[rev-vdW-DF2//r2SCAN+rVV10] crystalline HfF4 in C2/c, etch reaction HfF4(s) + HBr(g) → HfF3Br(g) + HF(g) (remark: only r2SCAN+rVV10 has a lab check's verdict): overall reaction energy per atom removed = 2.19 eV
[r2SCAN] Mo_i in amorphous ZrB2, largest-void insertion with ionic relaxation, mean of the per-site values (remark: this method missed its lab check; a learned potential made the glass; some hops end in hardly any well; single hops understate the barrier to diffusion): barrier of the easiest single hop = 2.66 eV, solution energy at the easiest hop's saddle (against bulk Mo) = 2.97 eV
[r2SCAN on r2SCAN+rVV10 geometries] amorphous hydrogenated silicon carbonitride (a-SiCN:H) containing 39 at.% hydrogen (Si36N22C28H54 model), reaction Si-H + NH3 → Si-NH2 + H2 of one molecule with one Si-H bond, single representative site, d(Si–H) = 1.49 Å, attacked Si coordination: 1 H + 3 C, leaving H coordination: 1 Si (remark: not checked against measurements; the glass is a bond-switching model): energy of the molecule beside the bond before it reacts (relative to the free gas and the empty glass) = 0.15 eV
[r2SCAN-D4/SMD//B3LYP-D4 with 12 explicit outer waters] displacement of 3 H2O from [Cu(H2O)6]²⁺(aq) by C2H8N2(aq) to form [Cu(C2H8N2)(H2O)3]²⁺(aq), ligand, in any protonation state: ethylenediamine (remark: the same calculation in ωB97M-V/SMD missed its lab check; the method's mean absolute error on like measurements is 1.9 log units; a structure keeps a stray imaginary mode): log10 of the binding constant at 25 °C = 15.4
[DD-PBE0 on HSE06 geometries] bixbyite In2O3 in Ia-3, vacancy of In, charge 0, spin 1/2, on the In site with 6 O at a mean 2.19 Å, about C2 symmetry, nucleus: In with 6 O at 2.13 to 2.47 Å, 2.47 Å from the atom with the most spin, mean of 2 alike: quadrupole coupling eQVzz/h of ¹¹⁵In = 216 MHz, net spin on the atom (in its Voronoi cell) = -0.001 electrons
[HISS] 4H-carborundum in P6_3mc, #186, Be substituting for C, at the k site of C, total magnetic moment 1 μ_B for q = +3 and 0 μ_B for q = +2 (remark: it has rearranged away from the named sites; a lower electronic state was found; such values missed their lab check): vertical emission energy if radiative (electron capture at charge +3) = 1.72 eV, vertical photoionization energy (electron release from charge +2) = 3.32 eV, vertical emission energy if radiative (hole capture at charge +2) = 0.36 eV, vertical photoionization energy (hole release from charge +3) = 1.96 eV
[r2SCAN] aluminium in Fm-3m, #225, (110)[1-10] shear loading, all other σij = 0: shear modulus (at small strain) = 38 GPa
[optB88-vdW//r2SCAN+rVV10] amorphous Si3N4, surface groups: 4.3 NH2/nm² + 4.3 NH/nm², reaction AsH3 → AsH2* + H* (with the H going to the surface's N, opening one of the surface's Si-N bonds), cell footprint 1.16 nm² (remark: not checked against measurements; its edge-sharing tetrahedra may be unusually reactive; one patch of a glass that a learned potential made; the slab has a lower form): reaction energy (from the separated reactants to the adsorbed products) = -0.19 eV
[r2SCAN] titanium(III) nitride in Fm-3m, #225, suspended 0.98 nm diameter [110]-oriented nanowire, wire stoichiometry Ti12N12, 24 atoms in the 1D unit cell, temperature 300 K, axial current flow (remark: not checked against measurements; a lower magnetic state may have been missed; magnetic here, unlike the bulk, perhaps spuriously; very sensitive to the Fermi level): ballistic conductance (Fermi level shifted by -0.2 eV) = 4.36 G₀, ballistic conductance (Fermi level shifted by -0.1 eV) = 4.22 G₀, ballistic conductance (Fermi level shifted by +0.1 eV) = 5.99 G₀, ballistic conductance (Fermi level shifted by +0.2 eV) = 4.36 G₀
[r2SCAN] Σ65 (11 3 0)[001] symmetric tilt grain boundary in bcc Ta (remark: this method missed its lab check): grain boundary energy = 1.529 J/m², excess volume per area = 0.21 Å
[one-shot HSE06 on r2SCAN+rVV10 orbitals and geometries] unsupported 5-cation-layer (111) slab cleaved from ferroelectric o-HfO2 (Pca21), polar axis c, with 1 × (O²⁻ added on the positive face and O²⁻ taken off on the negative face) per 45 Å² cell (remark: this method missed its lab check; the k-mesh can miss a band edge): ionisation energy (from the bulk band edge, polarization's positive face) = 7.61 eV, ionisation energy (from the bulk band edge, polarization's negative face) = 6.76 eV
[HSE06 on r2SCAN geometries] Ga-Zn-O in the amorphous phase (Ga:Zn at. ratio 5:1), O atom (bonded to 3 Ga; 3.29 Å from the defect) at an O vacancy holding one H (charge -1; as H on metal; the missing O was bonded to 2 Ga and 2 Zn; nearest metals Ga at 1.4 Å, Ga at 1.7 Å, Ga at 2.1 Å, Ga at 3.0 Å and Ga at 3.6 Å) (remark: such values missed their lab check; a learned potential made the glass; metals trap two of the electrons, and in HSE06 such forms are almost never as stable as charge +1): quadrupole coupling C_Q of ¹⁷O = 5.50 MHz
[r2SCAN-D4//ωB97X-D3(BJ)] gas-phase ion-pair formation e⁻ + ScCl2(NHMe) → ScCl2⁻ + NHMe⁺ (rearranged) + e⁻ (remark: not checked against measurements): thermochemical threshold energy at 0 K = 8.79 eV
[rev-vdW-DF2] pseudomorphic Re on Ag(111) (remark: the same calculation in r2SCAN+rVV10 missed its lab check on wetting): energy per atom to add monolayer 1 from the unstrained bulk metal (negative if it wets) = 2.23 eV, energy per atom to add monolayer 2 from the unstrained bulk metal = -0.72 eV, energy per atom to add monolayer 3 from the unstrained bulk metal = 0.48 eV, change in surface energy from the first monolayer, against the bulk metal = 4.88 J/m², binding energy per atom of the first monolayer against free atoms (positive if bound) = 5.86 eV, energy per atom to bury the first monolayer under the substrate's top layer = -0.46 eV
[r2SCAN] a-In–Ga–Zn–O with cation ratio In:Ga:Zn = 1:2:1, Ga atom (neighbours O at 1.83, 1.85 and 1.89 Å; H at 1.60 Å; nearest metal Ga at 3.17 Å; 1.6 Å from the defect) at an O vacancy holding one H (charge 0; as H on metal; the missing O was bonded to 1 In, 2 Ga and 1 Zn; nearest metals Ga at 1.7 Å, In at 1.8 Å, Ga at 2.1 Å, Zn at 2.6 Å and Zn at 3.6 Å) (remark: a learned potential made the glass; this form is never the stable one in HSE06): net s spin on the atom (in its PAW sphere) = 0.025 electrons, net p spin on the atom (in its PAW sphere) = 0.038 electrons, net d spin on the atom (in its PAW sphere) = 0.005 electrons
[r2SCAN] Al4NiLu in Cmcm, #63, a < c < b: lattice constant a = 3.994 Å, lattice constant b = 15.084 Å, lattice constant c = 6.580 Å
[LDA] P42/nmc-phase HfO2 with 12.5% Al and 6.25% Ce cation substitution, compensated by vacancies on 3.12% of the O sites, cell and ions relaxed to zero stress, single Hf26Al4Ce2O62 SQS cell (remark: not checked against measurements; the tetragonal cell is distorted, and is tetragonal only on average): mean optical permittivity = 5.07
[r2SCAN+rVV10] amorphous SiO2 film surface with an areal OH density of 4.1/nm², H2 adsorbed on a full inhibitor layer of pivalic acid (bound by tBuCOOH + OH* → C5H9O2* + H2O; 2.8 per nm²), cell footprint 1.45 nm² (remark: this method missed its lab check on layers' densities and losses; one patch of a glass that a learned potential made; the slab has a lower form): molecular adsorption energy (negative if bound) = -0.11 eV
[a collision-limit estimate on ωB97M-V//PBE0-D3(BJ)] gas-phase reaction CH2I2 → CHI2 + H (remark: not checked against measurements): log10 of an upper bound on the high-pressure rate constant in s⁻¹ (200 °C) = -27.5, log10 of an upper bound on the high-pressure rate constant in s⁻¹ (300 °C) = -19.7, log10 of an upper bound on the high-pressure rate constant in s⁻¹ (400 °C) = -14.1
[scalar-relativistic r2SCAN] isolated neutral Zr–Tl atom pair, lowest-energy electronic solution found: energy of the next electron configuration found above the lowest (1.5 Å apart) = 0.15 eV, energy of the next electron configuration found above the lowest (1.6 Å apart) = 0.03 eV, energy of the next electron configuration found above the lowest (1.8 Å apart) = 0.03 eV, energy of the next electron configuration found above the lowest (2 Å apart) = 0.02 eV, energy of the next electron configuration found above the lowest (2.2 Å apart) = 0.33 eV, energy of the next electron configuration found above the lowest (2.4 Å apart) = 0.41 eV
[ωB97X-D3(BJ)] homogeneous gas-phase protolytic reaction between Ir(CH2CHCH2)(CO)3 and HI producing IrI(CO)3 and CH3CHCH2: Ir-I distance (new bond in the first product) = 2.62 Å, Ir-I Mayer bond order (new bond in the first product) = 0.75, Hirshfeld charge on the Ir in the first product = -0.04 e, H-C distance (new bond in the second product) = 1.10 Å, H-C Mayer bond order (new bond in the second product) = 0.96
[HSE06 on r2SCAN geometries] amorphous In-Ga-Zn oxide (In:Ga:Zn = 3:2:1), Ga atom (bonded to 4 O; 3.71 Å from the defect) at an O vacancy (charge 0; the missing O was bonded to 3 In and 1 Ga; nearest metals Ga at 1.4 Å, In at 1.8 Å, In at 2.3 Å, In at 2.9 Å and Ga at 3.7 Å) (remark: such values missed their lab check; a learned potential made the glass; the structure isn't a minimum in HSE06): quadrupole coupling C_Q of ⁷¹Ga = -22.2 MHz
[LAK on r2SCAN geometries] Ga-Zn-O in the amorphous phase (Ga:Zn at. ratio 1:1), O atom (bonded to 4 Zn; 3.08 Å from the defect) at interstitial H (charge +1; as a hydroxyl; nearest metals Ga at 2.2 Å, Zn at 2.4 Å, Zn at 2.5 Å, Zn at 2.6 Å and Ga at 2.7 Å) (remark: such values missed their lab check; a learned potential made the glass): quadrupole coupling C_Q of ¹⁷O = 3.24 MHz
[r2SCAN+rVV10] pseudomorphic Ag/Nb(110), 1 ML: work function = 4.04 eV, shortest distance from the first layer to substrate Nb = 2.86 Å, Bader charge per atom of the first layer = -0.30 e, magnitude of the top layer's Hirshfeld spin moment per atom = 0.00 μB, top layer's d-band centre relative to the Fermi level = -4.69 eV
[HSE06 on r2SCAN geometries] In-Ga-O in the amorphous phase (In:Ga at. ratio 1:2), Ga atom (bonded to 4 O at 1.80 to 1.92 Å), non-defective cell, melt-quench realization 2 (remark: such values missed their lab check; a learned potential made the glass): quadrupole coupling C_Q of ⁷¹Ga = -19.8 MHz
[optB88-vdW//rev-vdW-DF2] Si-terminated MoSi2(10-11) slab (hexagonal bulk structure) with SiHN(CH3)2 adsorbed (remark: the same calculation in rev-vdW-DF2 missed its lab check): formation energy (against CH4(g), NH3(g), SiH4(g) and H2(g)) = 0.10 eV
[LAK on r2SCAN geometries] amorphous In-Ga-Zn oxide (In:Ga:Zn = 1:1:4), O atom (bonded to 2 Ga and 1 Zn; 2.79 Å from the defect) at an O vacancy holding one H (charge +1; as H on metal; the missing O was bonded to 1 Ga and 2 Zn; nearest metals Ga at 1.7 Å, Zn at 1.9 Å, Zn at 2.9 Å, Ga at 3.4 Å and Zn at 3.4 Å) (remark: such values missed their lab check; a learned potential made the glass): quadrupole coupling C_Q of ¹⁷O = 4.60 MHz
[harmonic transition-state theory on optB88-vdW//rev-vdW-DF2] surface step Rh(CH3NC(CH3)NCH2)(CO)2* → Rh(CO)2* + CH3NC(CH3)NCH2* on the Rh(111) surface (remark: the same calculation in rev-vdW-DF2 missed its lab check on barriers; a bond is so stretched that an adsorbate may be little more than its pieces; a ligand is bound by another atom than usual): log10 of the forward rate constant in s⁻¹ (200 °C) = 11.3, log10 of the forward rate constant in s⁻¹ (300 °C) = 11.9, log10 of the forward rate constant in s⁻¹ (400 °C) = 12.3
[RPBE] diffusion of the Si vacancy along the coincidence interface of C54 TiSi2(001) with Si-terminated 3C-SiC(111), supercell of 3:7 surface unit cells, 10.7° in-plane rotation, 1.6% and 1% strain applied to SiC, indexed with a < b < c (remark: the same calculation in r2SCAN missed its lab check; an idealized interface; may depend on the cell's width): migration barrier (along [110]) = 1.18 eV, migration barrier (in the plane, perpendicular to [110]) = 1.18 eV, migration barrier in the easiest direction minus the bulk's = 0.77 eV, migration barrier in the easiest direction minus the bulk's, plus the segregation energy = -0.99 eV
[RPBE//r2SCAN+rVV10] bare AlN(10-10) following fluorine adsorption, 6.5 × 10¹⁴ cm⁻² F added, reaction 1/2 F2(g) → F(surface), simulation cell with a 0.93 nm² cross-section parallel to the surface (remark: not checked against measurements; a rebuilt layer, which a real surface needn't reach): mean reaction energy (from zero up to this coverage) = -4.01 eV, mean reaction energy (from 4.3 per nm² up to this coverage) = -4.25 eV
[PBEsol] elemental iron in Im-3m, #229, (110)[1-11] shear loading, all other σij = 0: strain normal to the plane (at 1.4% shear strain) = 0.0 %, strain normal to the plane (at 3.5% shear strain) = 0.1 %, strain normal to the plane (at 7% shear strain) = 0.4 %, strain normal to the plane (at 10.5% shear strain) = 1.0 %, strain normal to the plane (at 14% shear strain) = 1.8 %, strain normal to the plane (at 17.5% shear strain) = 2.6 %
[r2SCAN+rVV10] 180° ferroelectric domain wall lying in the (21-30) plane of wurtzite AgI, stepped IDB* (a kink each 2½ cells), propagating through movement of those kinks: mean bond length of Ag (inside a domain) = 2.822 Å, mean bond length of Ag (at the wall) = 2.853 Å